Task: estimate the SevenNet-0 (machine-learned potential) result for niobium chromium carbide (Nb3CrC4) (Pm-3m).
Answer: bulk modulus 311 GPa

Q: What does HSE06 give for LaPtSbO6 (P312)?
A: The theoretical smallest direct gap is 4.323 eV.

Task: estimate the LDA result for rubidium palladium hydride (Rb2PdH6) (Fm-3m) (remark: doubtful).
Answer: hole mass (harmonic mean over directions) 1.810 m_e

Q: What does PBEsol give for Nb3Ta2Mo4 intermetallic (P-3m1)?
A: The bulk modulus is 232 GPa.

Q: What does HSE06 give for MgCu2ZnGa2 intermetallic (P-3m1) (same cell size and shape as MgIr2ZnGa2)?
A: The theoretical band gap is 0.0 eV.

Q: What does HSE06 give for RhSn2 intermetallic (I4/mcm)?
A: The lowest optical phonon at the zone centre (negative if imaginary) is 95.86 cm⁻¹.

Q: What does r2SCAN give for rubidium cadmium tin telluride (Rb2Cd2SnTe4) (C2/m)?
A: The lowest optical phonon at the zone centre (negative if imaginary) is 20.59 cm⁻¹, the mean electronic relative permittivity is 7.096 and the long-wavelength refractive index (mean over directions) is 2.664.

Task: estimate the GAM result for ordered Ga0.2Al0.8N (R3m).
Answer: theoretical smallest direct gap 3.243 eV

Q: What does vdW-DF3-opt1 give for CuSn4 intermetallic (Ccce) (uniaxially strained by +1% along [010])?
A: The density of states within about 0.2 eV of the Fermi level is 0.437 states/eV per atom.

Q: What does SevenNet-l3i5 (machine-learned potential) give for Fe2P-type Pd2Ge (applied [0001]–[11-20] shear of +1.8%)?
A: The energy relative to the unstrained cell is 0.723 meV/atom and the shear stress is 0.830 GPa.

Task: estimate the HSE06 result for ordered Ge0.25Si0.75 (I-42d).
Answer: theoretical band gap 1.1 eV

Task: estimate the r2SCAN result for Zr4Si2CN (P-3m1) (same cell size and shape as Ti4Si2CN).
Answer: density of states within about 0.2 eV of the Fermi level 0.296 states/eV per atom

Q: What does LDA give for Pd2AuCu3 intermetallic (P4/mmm)?
A: The energy of formation is -0.1 eV per atom.

Task: estimate the rVV10 result for Au2BrI (P42cm).
Answer: mean electron mass 0.49 electron masses

Q: What does r2SCAN+SOC give for MnPd2Pb (Fm-3m)?
A: The net moment is 1.1 μB per atom.

Task: estimate the LDA result for WRuNi2 intermetallic (I-4m2).
Answer: density of states within about 0.2 eV of the Fermi level 0.885 states/eV per atom and mean Fermi velocity 2.819 10⁵ m/s